First-principles data

compound & space group & case & method & result \\
\hline
Al7P4As3 & R3m, #160 & - & PBEsol & frequency of the lowest Γ-point optical mode (negative values denote imaginary frequencies) 45.35 1/cm; direction-averaged optical dielectric constant 8.793; n_∞ (orientational average) 2.965; optical anisotropy Δn (n_e − n_o) 0.000 \\
Ta3ZrSi4Te4 & I4mm, #107 & +1.2% biaxial strain in the (001) plane & rVV10 & frequency of the lowest Γ-point optical mode (negative values denote imaginary frequencies) 66.25 1/cm \\
In3AgP2Se2 & P-4m2, #115 & - & LDA & frequency of the lowest Γ-point optical mode (negative values denote imaginary frequencies) 24.86 1/cm \\
ZnCaBaCs2Se4 & Cm, #8 & +3% biaxial strain in the (010) plane, other dimensions held & PBEsol & frequency of the lowest Γ-point optical mode (negative values denote imaginary frequencies) 21.91 1/cm; direction-averaged optical dielectric constant 4.472; n_∞ (orientational average) 2.115 \\
Ga4PAsSb2 & Pmm2, #25 & -0.75% uniaxial strain along [010] & r²SCAN & frequency of the lowest Γ-point optical mode (negative values denote imaginary frequencies) 58.17 1/cm \\
CuAu-type PtNi & - & - & PBEsol & frequency of the lowest Γ-point optical mode (negative values denote imaginary frequencies) 185.0 1/cm \\
TiHf2Se6 & P-3m1, #164 & on the lattice of Hf2TiS6 & rVV10 & frequency of the lowest Γ-point optical mode (negative values denote imaginary frequencies) 31.80 1/cm \\
ZnNiPdLa & R3m, #160 & - & PET-OMat-S (machine-learned potential) & frequency of the lowest Γ-point optical mode (negative values denote imaginary frequencies) 80.16 1/cm \\